Calculated properties

At the DFT-r2SCAN level, Ir1 P1 Te1 in Pmn21 shows a me*[001] of 0.41 m_0, a conduction-band effective mass along b of 0.57 m_0 and an electron mass parallel to the a-axis of 0.63 m_0. At the DFT-r2SCAN level, C1 Cs1 O3 in P21/c shows an effective mass mn* for electrons 4° away from the c axis of 10 m_0, a conduction-band effective mass along b of 14 m_0 and an electron eff. mass (4° off the (100) normal) of 41 m_0. According to DFT-r2SCAN, Er1 F7 Pt1 in P21/c has a me* at 13° from the ab-plane normal of 2.5 m_0, an electron effective mass along a direction 13° from [100] of 7.7 m_0 and a conduction-band effective mass along b of 9.1 m_0. According to r2SCAN+U+rVV10, F3 In1 Mn1 in P-1 has an electron effective mass me* (19° off the b-axis) of 0.32 m_0, a me* at 12° from the ab-plane normal of 0.62 m_0 and an electron effective mass along a direction 5° from [100] of 0.82 m_0. At the r2SCAN+rVV10 level, C18H12MnN2O4 in P-1 shows an electron effective mass me* at 4° to [101] of 2.9 m_0 and an electron effective mass me* at 19° to [11−1] of 42 m_0. At the DFT-r2SCAN level, Ca1 O11 P4 in P21/c shows a me* (⊥ bc) of 0.56 m_0, a conduction-band effective mass along b of 0.59 m_0 and a me*[001] of 0.64 m_0. At the DFT-r2SCAN level, Y2CuO4 in Cmce shows a conduction-band effective mass along b of 0.99 m_0 and a me*[001] of 1.0 m_0. According to DFT-r2SCAN, CaP2O6 in C2/c has a me*[001] of 0.47 m_0, a conduction-band effective mass along b of 0.56 m_0 and a me* (⊥ bc) of 0.60 m_0. At the r2SCAN+rVV10 level, Mg7SBr12 in R-3 shows an in-plane electron effective mass m*ab of 0.32 m_0 and a me*[001] of 0.31 m_0. At the r2SCAN+rVV10 level, Ga2 Po4 Zn1 in P-42m shows an in-plane electron effective mass m*ab of 0.047 m_0 and a me*[001] of 0.062 m_0. According to r2SCAN+rVV10, Ho2SiAt2 in R-3m has an in-plane electron effective mass m*ab of 0.22 m_0 and a me*[001] of 5.5 m_0. At the DFT-r2SCAN level, Al1 C1 O1 Sc1 in P63mc shows an in-plane electron effective mass m*ab of 0.48 m_0 and a me*[001] of 2.3 m_0. According to DFT-r2SCAN, Ba3 Ir1 O6 Y1 in R-3c has an in-plane electron effective mass m*ab of 6.0 m_0 and a me*[001] of 0.46 m_0. According to DFT-r2SCAN, Cu2 La1 O8 Ra2 Ta1 in P4/mmm has an in-plane electron effective mass m*ab of 0.64 m_0 and a me*[001] of 21 m_0. According to r2SCAN+U, Ca1 Co1 La1 O4 in I4mm has an in-plane electron effective mass m*ab of 0.40 m_0. According to DFT-r2SCAN, Bi1 Dy1 Na2 S4 in P2/m has a conduction-band effective mass along b of 0.23 m_0, an electron effective mass along a direction 2° from [100] of 0.47 m_0 and a me* at 2° from the ab-plane normal of 3.1 m_0. According to r2SCAN+rVV10, Rb1 Se4 Sr1 V1 in P21/m has a conduction-band effective mass along b of 0.93 m_0, an electron effective mass along a direction 20° from [100] of 2.5 m_0 and a me* at 20° from the ab-plane normal of 4.5 m_0. According to DFT-r2SCAN, Ga2 Mg1 S6 Te1 in C2/c has a conduction-band effective mass along b of 0.58 m_0, an electron effective mass me* at 7° to [10−1] of 0.71 m_0 and an electron effective mass me* at 27° to [101] of 2.9 m_0. According to DFT-r2SCAN, Cl2 Cu1 F1 Rb1 in I4/mcm has an in-plane electron effective mass m*ab of 10 m_0 and a me*[001] of 1.1 m_0. At the r2SCAN+rVV10 level, C24H30N4NiO2 in P-1 shows a me* at 12° from the ab-plane normal of 24 m_0 and an effective electron mass at 5° to the b* axis of 47 m_0. According to r2SCAN+rVV10, Br5 La1 Pu1 in P21/m has a conduction-band effective mass along b of 1.1 m_0, a me* along [10−1] of 23 m_0 and an electron effective mass along a direction 28° from [100] of 43 m_0. At the r2SCAN+rVV10 level, Br6 Cl1 Se1 Ta3 in P3m1 shows an in-plane electron effective mass m*ab of 6.6 m_0 and a me*[001] of 1.2 m_0. According to DFT-r2SCAN, Sc2S3 in R-3 has an in-plane electron effective mass m*ab of 1.0 m_0 and a me*[001] of 2.5 m_0. At the DFT-r2SCAN level, Fe1 H6 Pa1 in R-3m shows an in-plane electron effective mass m*ab of 6.2 m_0 and a me*[001] of 5.4 m_0. At the r2SCAN+U level, F2 Fe1 Li1 O8 P2 V1 in P1 shows an electron mass parallel to the a-axis of 1.4 m_0 and a me* at 19° from the ab-plane normal of 31 m_0. At the r2SCAN+rVV10 level, C11H11F3O4 in C2 shows a conduction-band effective mass along b of 1.6 m_0 and an electron mass parallel to the a-axis of 4.9 m_0. According to r2SCAN+U, Mg2 Mn1 O6 Sb1 in P21/m has a conduction-band effective mass along b of 0.79 m_0 and a me*[001] of 3.8 m_0. At the DFT-r2SCAN level, Rb2Te2O7 in Pbam shows an electron mass parallel to the a-axis of 0.45 m_0, a me*[001] of 0.49 m_0 and a conduction-band effective mass along b of 0.78 m_0. At the DFT-r2SCAN level, Cd1 O12 S3 Ti1 in R3c shows an in-plane electron effective mass m*ab of 7.0 m_0 and a me*[001] of 6.0 m_0. At the DFT-r2SCAN level, Cu1 F9 Pd2 Rb3 in C2/m shows a conduction-band effective mass along b of 1.8 m_0 and a me*[001] of 2.6 m_0. According to r2SCAN+rVV10, Ba2 F2 Ge1 Te2 in P-4m2 has an in-plane electron effective mass m*ab of 0.24 m_0 and a me*[001] of 1.4 m_0. According to r2SCAN+rVV10, C7H20ClO2PSi2 in P-1 has an electron effective mass me* (20° off the b-axis) of 0.63 m_0, an electron eff. mass (22° off the (100) normal) of 0.86 m_0 and an electron effective mass me* at 13° to [11−1] of 0.97 m_0.